We ran r²SCAN + SOC on Zr2CoPt3Si4 (space group No. 115) and found that its cobalt orbital moment m_orb for S ∥ c is 0.023 μ_B, its orbital contribution to the Zr magnetic moment with spins oriented along the a axis is 0.004 μ_B and its orbital contribution to the Co magnetic moment with spins oriented along the a axis is 0.026 μ_B.
We ran r²SCAN + SOC on Ti6MoFe5 (space group No. 65) and found that its orbital contribution to the Mo magnetic moment with spins oriented along the a axis is 0.007 μ_B and its molybdenum orbital moment m_orb for S ∥ c is 0.008 μ_B.
We ran r²SCAN + SOC on MnIr6In5 (space group No. 65) and found that its Mn orbital moment for magnetization along the b axis is 0.042 μ_B and its orbital contribution to the Mn magnetic moment with spins oriented along the a axis is 0.045 μ_B.
We ran r²SCAN + SOC on NiRh4Ir (space group C2/c) and found that its orbital moment μL of Ni for spins parallel to [1 0 0.72] is 0.061 μ_B, its orbital moment μL of Ir for spins parallel to [1 0 0.72] is -0.017 μ_B and its Ir orbital moment for magnetization along the b axis is -0.003 μ_B.
When BiCrSnO6 (space group No. 102) is calculated with r²SCAN + SOC, the chromium orbital moment m_orb for S ∥ c is -0.028 μ_B.
We ran r²SCAN + SOC on ScFe2Pd9 (space group No. 123) and found that its iron orbital moment m_orb for S ∥ c is 0.063 μ_B and its orbital contribution to the Fe magnetic moment with spins oriented along the a axis is 0.061 μ_B.
When Rb2TcI4Br2 (space group No. 12) is calculated with r²SCAN + SOC, the m_orb(Tc) for M ∥ [3 0 −1] is 0.108 μ_B, the m_orb(Br) for M ∥ [3 0 −1] is 0.008 μ_B and the Tc orbital moment for magnetization along the b axis is 0.062 μ_B.
When Ti12AgIn3 (space group No. 123) is calculated with r²SCAN + SOC, the silver orbital moment m_orb for S ∥ c is 0.011 μ_B and the orbital contribution to the Ag magnetic moment with spins oriented along the a axis is 0.010 μ_B.
We ran r²SCAN + SOC on Pd5Au (space group No. 12) and found that its m_orb(Au) for M ∥ [401] is 0.031 μ_B.
When K3VF6 (space group No. 12) is calculated with r²SCAN + SOC, the V orbital moment for magnetization along the b axis is -0.036 μ_B and the m_orb(V) for M ∥ [403] is -0.038 μ_B.
When Na3MnCr3Se8 (space group No. 166) is calculated with r²SCAN + SOC, the manganese orbital moment m_orb for S ∥ c is 0.028 μ_B, the chromium orbital moment m_orb for S ∥ c is 0.003 μ_B, the orbital contribution to the Mn magnetic moment with spins oriented along the a axis is 0.026 μ_B and the orbital contribution to the Cr magnetic moment with spins oriented along the a axis is -0.002 μ_B.
When K3GdSb2O6 (space group P-3m1) is calculated with r²SCAN + SOC, the gadolinium orbital moment m_orb for S ∥ c is 0.016 μ_B and the orbital contribution to the Gd magnetic moment with spins oriented along the a axis is 0.016 μ_B.
When RaMn2P2 (space group No. 139) is calculated with r²SCAN + SOC, the manganese orbital moment m_orb for S ∥ c is 0.006 μ_B and the orbital contribution to the Mn magnetic moment with spins oriented along the a axis is 0.007 μ_B.
We ran r²SCAN + SOC on CoNi3Al4 (space group No. 123) and found that its cobalt orbital moment m_orb for S ∥ c is 0.019 μ_B and its orbital contribution to the Co magnetic moment with spins oriented along the a axis is 0.025 μ_B.
We ran r²SCAN + SOC on FeNi5Al2 (space group No. 55) and found that its Fe orbital moment for magnetization along the b axis is 0.054 μ_B and its iron orbital moment m_orb for S ∥ c is 0.045 μ_B.
When MgCoCu (space group No. 74) is calculated with r²SCAN + SOC, the cobalt orbital moment m_orb for S ∥ c is 0.078 μ_B.